Computed values

r²SCAN+rVV10 run on InAlSb2 (P-4m2) finished: enthalpy of formation = -0.21 eV/atom